Computed values

At the r2SCAN+rVV10 level, the 8-formula-unit perovskite BaZrO3 cell containing 1 Al in place of Zr and 1 H on interstitial sites (most stable configuration found, stress-free, Pm symmetry) (remark: not checked against measurements; its symmetry isn't settled) shows a mean bond length of Ba of 2.941 Å, a shortest bond of Ba of 2.814 Å, an effective coordination number of Ba of 11.8, a largest displacement of Ba from its ideal site of 0.09 Å, a mean bond length of Zr of 2.093 Å and a shortest bond of Zr of 2.029 Å.

According to r2SCAN+rVV10, the 8-formula-unit BaTiO3 perovskite supercell with 4 Na substituted for Ba and 4 Nb for Ti (single SQS, unstressed, space group Cc (No. 9)) (remark: not checked against measurements) has a mean bond length of Ba of 2.812 Å, a shortest bond of Ba of 2.727 Å, an effective coordination number of Ba of 11.9, a largest displacement of Ba from its ideal site of 0.11 Å, a mean bond length of Na of 2.707 Å and a shortest bond of Na of 2.437 Å.